Simulation summary

Task: estimate the GFN1-xTB (tight binding) result for W2S3 in No. 11.
Answer: DOS within ~0.2 eV of E_F 0.287 states/eV per atom

Task: estimate the GLLB-SC result for C4Br4S3 in No. 2 (at p = 2 GPa).
Answer: calculated min. direct gap 2.643 eV